Simulation summary

| formula | space group | theory | calculated band gap [eV] |
|---|---|---|---|
| In6GaP2As5 | R3m | HSE06 hybrid DFT | 0.54 |